gaseous Co(PF3)2, name: bis(trifluorophosphine)cobalt by ωB97M-V//ωB97X-D3(BJ) → Co 3d component of the MO emptied upon vertical ionization 71 %, Co 4s component of the MO emptied upon vertical ionization 18 %, P 3p component of the MO emptied upon vertical ionization 6 %, rms radius of the hole orbital for vertical ionization 1.2 Å
gaseous Co(O2CH), name: (formato)cobalt by ωB97M-V//ωB97X-D3(BJ) → Co 3d component of the MO emptied upon vertical ionization 79 %, Co 4s component of the MO emptied upon vertical ionization 17 %, rms radius of the hole orbital for vertical ionization 1.1 Å